First-principles data

scandium(III) telluride in Fddd was studied in r2SCAN, where its incompressibility equals 39 GPa.

Within r2SCAN, La2NbAg in R-3m is found to have a formation enthalpy of 0.08 eV atom⁻¹.

Ca3MnAsF5 in P-3m1 was studied in r²SCAN+U, where its highest magnetic moment on any atom equals 3.93 Bohr magnetons, its saturation magnetization equals 0.00 T and its energy advantage of parallel spin alignment over the best alternative arrangement equals -133.7 meV per magnetic atom.

Within r2SCAN, ScBO3 in Cmcm is found to have a calculated direct band gap of 4.35 eV.

Within r²SCAN+U+rVV10, InVI3 in Pnma (remark: not an altermagnet) is found to have a current spin polarization P (maximized over direction) of 0.00 %, a maximal altermagnetic spin-splitting energy of 0.00 eV and a mean altermagnetic band splitting of 0.000 eV.

La2V5Sb3 in P4mm was studied in r²SCAN+rVV10, where its mass per unit volume equals 6.66 g/cm3, its formation energy with respect to competing phases equals 364 meV atom⁻¹, its energy of cohesion equals 4.52 eV atom⁻¹ and its electronic density of states at the Fermi level N(E_F) equals 0.56 per eV per atom.

Within r2SCAN, Ni2Pd3 in I4/mmm is found to have a formation enthalpy of 0.00 eV atom⁻¹.

Within r²SCAN+rVV10, Rb2SrCdI6 in I4/m is found to have a mass per unit volume of 4.30 g/cm3 and an energy of cohesion of 2.81 eV atom⁻¹.

TcMn2B in I-4 was studied in r2SCAN, where its formation enthalpy equals -0.21 eV atom⁻¹.

Within r2SCAN, WRuIr2Pt in P21/m is found to have a formation enthalpy of -0.28 eV atom⁻¹.

Rb5K4Pt2C4I5 in C2 was studied in r²SCAN+rVV10, where its formation enthalpy equals -0.88 eV atom⁻¹.

Within r2SCAN, the (103) surface of Ta4CrSi3 in I4/mcm is found to have a work function Φ of 4.24 eV.

Th3AuAsSe in Imm2 was studied in HSE06, where its calculated band gap equals 0.00 eV.

Within r2SCAN, SiO2 in I-42d is found to have a formation enthalpy of -3.02 eV atom⁻¹. In the lab, SiO2 (α-quartz) shows a formation enthalpy of -910.7 kJ/mol, or -3.146 eV/atom (298 K, assessed for consistency with phase equilibria).

Within r2SCAN, the (11-23) face of AgNiO3 in R-3 is found to have a work function Φ of 6.08 eV.

The (100) face of Hg4Po3Te in P-43m was studied in r²SCAN+rVV10, where its surface energy σ equals 0.21 J m⁻².